DFT results

monoclinic SnGeSi2O8 (space group C2/m, No. 12)
functional: r²SCAN+rVV10
mean atomic volume: 9.1 Å3/atom

rhombohedral RbCa2O6At (space group R-3, No. 148)
functional: r²SCAN+D3(BJ)-ATM
remark: without LO-TO splitting
maximum zone-center phonon frequency (no LO-TO splitting): 687 cm⁻¹